formula	space group	theory	lowest optical phonon at the zone centre (negative if imaginary) [cm⁻¹]
LiO2Br	P42/ncm, no. 138	rev-vdW-DF2	72.78